compound	case	method	remark	result
amorphous In-Ga-Zn oxide (In:Ga:Zn = 10:1:1)	In atom (bonded to 6 O; 2.70 Å from the defect) at interstitial H (charge -1; as a hydroxyl; nearest metals In at 2.4 Å, In at 2.5 Å, In at 2.6 Å, In at 2.7 Å and In at 2.9 Å)	HSE06 on r2SCAN geometries	such values missed their lab check, which had only other elements; a learned potential made the glass; the structure isn't a minimum in HSE06; it may ionize in a larger cell; metals trap two of the electrons, and in HSE06 such forms are almost never as stable as charge +1; includes a lasting rearrangement of the glass	quadrupole coupling C_Q of ¹¹⁵In 167 MHz
Si0.5Ge0.5(100)-(2×1), with one H on each dimer atom, then modified (added HF: 2.4 per nm²)	recoil ejection of GeH2 from the surface, kick along the outward normal to the group GeH2 as a whole, which has 1 Ge-Si and 1 Ge-Ge bonds to the surface and whose Ge lies 2.98 Å below the highest atom, 1.22 nm² cell at 0 K	RPBE on r2SCAN geometries	not checked against measurements	frozen-atom removal energy (to take neutral GeH2 far away with every atom frozen) 3.62 eV
amorphous In-Ga-Zn oxide (In:Ga:Zn = 4:1:1)	O atom (bonded to 2 In and 1 Ga; to 3 In and 1 Ga without the defect; 3.63 Å from the defect) at an O vacancy holding two H (charge 0; as two H on metals; the missing O was bonded to 3 In and 1 Ga; nearest metals In at 2.2 Å, In at 2.2 Å, In at 2.2 Å, Ga at 2.3 Å and In at 3.1 Å)	DFT-r2SCAN	not checked against measurements; a learned potential made the glass; with the core hole its sign may differ	initial-state O 1s binding-energy shift (relative to its element's mean in the defect-free film) 0.21 eV; initial-state O 1s binding-energy shift (relative to the same atom without the defect) -0.10 eV
Hf0.5Zr0.5O2:(Al,F) in the polar Pca2₁ phase, 3.12% cation-site Al and 1.56% anion-site F	σ = 0, Zr16Hf15AlO63F SQS (one configuration), monodomain, direction 1 = longest axis, direction 3 = +P defined from the fluorite structure	DFT-HSE06	not checked against measurements	piezoelectric constant e33 -1.37 C/m²; piezoelectric constant e31 -2.18 C/m²; piezoelectric constant e32 -1.64 C/m²; piezoelectric constant e15 -0.41 C/m²; piezoelectric constant e24 0.55 C/m²
gas-phase reaction Mo(C2H4)(CO)5 → Mo(C2H4)(CO)4 + CO	-	a collision-limit estimate on r2SCAN-D4//PBE0-D3(BJ)	not checked against measurements	log10 of an upper bound on the high-pressure rate constant in s⁻¹ (200 °C) 1.3; log10 of an upper bound on the high-pressure rate constant in s⁻¹ (300 °C) 4.3; log10 of an upper bound on the high-pressure rate constant in s⁻¹ (400 °C) 6.4
SiOCH model surface of methylated a-SiO2 (2.8 Si-CH3/nm², 1.4 OH/nm²)	reaction C3H9Si* + NH3 → C3H11NSi + H* at a full inhibitor layer of (dimethylamino)trimethylsilane (bound by SiMe3(NMe2) + H* → SiC3H9* + C2H7N; 0.7 per nm²), at a gas pressure of 10 Pa, in a 1.45 nm² simulation cell	transition-state theory on optB88-vdW//r2SCAN+rVV10	r2SCAN+rVV10 missed its lab check on layers' densities and losses; one patch of a glass that a learned potential made; the slab may have a lower form	Arrhenius activation energy of the reaction from the adsorbed state (250 °C) 1.40 eV; log10 of the rate constant of the reaction from the adsorbed state in s⁻¹ (250 °C) -3.6; log10 of the reverse rate constant in s⁻¹ (250 °C) 3.5; Arrhenius activation energy of desorption of the gaseous product (250 °C) 0.90 eV; log10 of the rate constant of desorption of the gaseous product in s⁻¹ (250 °C) 9.3; log10 of the reaction probability per collision (250 °C) -14.6
HCl-mediated Si–O bond scission in the SiO2 model cluster SiF3-OSiH3 in water	microsolvated by 3 additional H2O, c(preassociated etchant) = 1 mol/L, associative path	ωB97M-V/SMD//B3LYP-D4	this method missed its lab check	Gibbs energy barrier at 25 °C (largest rise from the reactants or any minimum reached first) 75.0 kJ/mol; log10 of the Eyring rate per bond in s⁻¹ (25 °C, 1 mol/L of preassociated etchant) -0.3
aqueous cleavage of the Ge-O bond of Ge(GeH3)3-OGeH3 (a cluster model of germanium's native oxide) by OH⁻	extra explicit waters: 3, etchant: 1 M, mechanism: associative	ωB97M-V/SMD//B3LYP-D4	this method missed its lab check; no saddle was found, so a constrained structure stands in for it	electronic energy of the second transition state relative to the separated reactants (Ge-O breaks) -28.9 kJ/mol